DFT results

Al9Ga2CoSc3 [P4/mmm], spin-orbit: if heavy
functional: r²SCAN
line resistivity at 8 nm linewidth and 300 K (square cross-section, r2SCAN with any spin-orbit coupling correction): 23.5 μΩ-cm